First-principles data

formula & system & functional & remark & result \\
\hline
isolated neutral C–Tl atom pair & lowest electronic state found, relative to the separated-atom limit & scalar-relativistic PBE0 & not checked against measurements & pair interaction energy at an interatomic distance of 0.5 Å 791.3 eV; pair interaction energy at an interatomic distance of 0.6 Å 445.2 eV; pair interaction energy at an interatomic distance of 0.7 Å 257.1 eV \\
gas-phase negative-ion formation process IrF + e⁻ → F⁻ + Ir & - & PBE0-D3(BJ)//ωB97X-D3(BJ) & not checked against measurements; includes a large, rough spin-orbit shift & minimum energy thermochemically required for the reaction at 0 K 0.72 eV \\
diamond (carbon) & magnesium interstitial (Mg(i)) & hybrid DFT (HSE06) & the carriers may be the host's own; a lower state may be missing; this method missed its lab check on levels & ZPL energy for hole capture by the 0 charge state 3.00 eV; Franck-Condon shift dFC for capture of a hole by a center of charge 0 0.38 eV; mean energy of the phonons coupled to hole capture by a centre of charge 0 88 meV; HR factor S, lower limit (h⁺ capture, charge state 0) 4.3; classical hole capture barrier (q = 0) 4.46 eV; free-to-bound emission peak (radiative hole capture, initial q = 0) 2.61 eV \\
the gas-phase dissociative electron attachment e⁻ + Ti(NMe2)2(OH) → Ti(NMe2)2⁻ + OH & - & B2GP-PLYP-D3(BJ)//ωB97X-D3(BJ) & not checked against measurements; spin-contaminated & minimum energy thermochemically required for the reaction at 0 K 5.14 eV \\